DFT results

CaZrO3 (perovskite), (110)-oriented film under -2% biaxial strain, Pnma phase, pseudocubic axes with a ≤ b / PBEsol on r2SCAN+rVV10 geometries (remark: this method missed its lab check) / optical permittivity along a: 4.73 / optical permittivity along b: 4.73 / optical permittivity along c: 4.61
8-formula-unit anatase TiO2 cell containing 2 substitutional Ga_Ti and 2 interstitial H_i, most stable configuration found, fully relaxed cell, P21 symmetry, ideal anatase axes with a ≤ b / DFT-PBEsol (remark: the same calculation in PBEsol on the r2SCAN+rVV10 structure missed its lab check) / optical permittivity along a: 6.19 / optical permittivity along b: 6.19 / optical permittivity along c: 5.26
rutile-structured TiO2, commensurately strained (111) film on WO2, C2/c structure, indexed on the ideal rutile cell with a ≤ b / DFT (LDA) (remark: the same calculation in PBEsol on the r2SCAN+rVV10 structure missed its lab check) / optical permittivity along a: 6.35 / optical permittivity along b: 6.35 / optical permittivity along c: 8.18
SrTiO3 (perovskite), (001) film at +2% biaxial strain, space group Ima2, pseudocubic axes a ≤ b / DFT (LDA) (remark: the same calculation in PBEsol on the r2SCAN+rVV10 structure missed its lab check) / optical permittivity along a: 5.83 / optical permittivity along b: 5.83 / optical permittivity along c: 6.17
rock-salt MgO with 4 Be for Mg in 16 formula units, one quasi-random cell, (111) film at +1% biaxial strain, space group P1, pseudocubic axes a ≤ b ≤ c / PBEsol on r2SCAN+rVV10 geometries (remark: this method missed its lab check; for one orientation of the dopants) / optical permittivity along a: 3.18 / optical permittivity along b: 3.19 / optical permittivity along c: 3.17
perovskite (SrTiO3)_8 containing 4 substitutional Ca at Sr positions, epitaxial (001) film, in-plane biaxial strain of +3%, single quasirandom supercell in space group Pm, a ≤ b in pseudocubic notation / DFT-PBEsol (remark: the same calculation in PBEsol on the r2SCAN+rVV10 structure missed its lab check; for one orientation of the dopants) / optical permittivity along a: 5.16 / optical permittivity along b: 5.34 / optical permittivity along c: 5.72
rock-salt MgO with 2 Be for Mg in 16 formula units, one quasi-random cell, (111) film clamped to the lattice of TiN, space group P1, pseudocubic axes a ≤ b ≤ c / DFT-PBEsol (remark: the same calculation in PBEsol on the r2SCAN+rVV10 structure missed its lab check) / optical permittivity along a: 3.20 / optical permittivity along b: 3.20 / optical permittivity along c: 3.22
Mg/Ta-substituted SrHfO3 in the perovskite structure (1 Hf-site Mg and 2 Hf-site Ta per 8 f.u.), lowest-energy config. found, stress = 0, SG P-1, pseudocubic a ≤ b ≤ c / DFT (LDA) (remark: the same calculation in PBEsol on the r2SCAN+rVV10 structure missed its lab check) / optical permittivity along a: 4.51 / optical permittivity along b: 4.48 / optical permittivity along c: 4.51